ScRh4Al3 (R-3m)
functional: MACE-MPA-0 (machine-learned potential)
volume: 14.3 Å^3/atom

ZrNbGa (I4/mmm), +3% axial strain in the [110] direction
functional: hybrid DFT (HSE06)
density of states N(E) averaged over approximately EF ± 0.2 eV: 0.688 states/eV per atom

ordered In0.5Al0.5N (Pmc21)
functional: DFT-PBEsol
volume: 12.8 Å^3/atom

Mg2Cd2ZnS5 (Imm2)
functional: mBJ
calculated smallest direct gap: 3.456 eV

W3Co2Al3 (P-62m)
functional: PET-OMat-S (machine-learned potential)
volume: 14.6 Å^3/atom

WS3 (Pbcn), external pressure of 1.5 GPa
functional: HSE06+D3(BJ)
calculated smallest direct gap: 1.303 eV

SrCaMg4O6 (C2/m)
functional: HSE06+BSE
BSE refractive index at 589 nm: 1.930

Y2HfTiZn12 (P-6m2)
functional: DFT (r2SCAN)
volume: 16.6 Å^3/atom

HfZrCo2Au2Zn2 (P-4m2)
functional: SevenNet-l3i5 (machine-learned potential)
remark: without LO-TO splitting
highest Γ-point phonon frequency: 163 cm-1

Ba2Ru4As3P (Amm2)
functional: DFT-PBEsol
density of states N(E) averaged over approximately EF ± 0.2 eV: 0.350 states/eV per atom
polycrystalline shear modulus in the Voigt-Reuss-Hill approximation: 47.72 GPa
E_VRH: 121.4 GPa
νH: 0.272
polycrystalline longitudinal sound velocity: 4.471 km s⁻¹
polycrystalline shear wave velocity: 2.501 km s⁻¹

FeCo3Au3 (Cm), -3% uniaxial strain along [100]
functional: DFT-PBEsol
magnetic moment per atom: 1.11 Bohr magnetons per atom

Sr4Ru2CoNiSi4 (P1)
functional: DFT (r2SCAN)
ρ: 4.481 g cm⁻³
mean distance to the closest neighbouring atom: 2.602 angstrom
lattice constant a: 8.094 angstrom
cell parameter along the b axis: 8.095 angstrom
unit-cell parameter c: 9.732 angstrom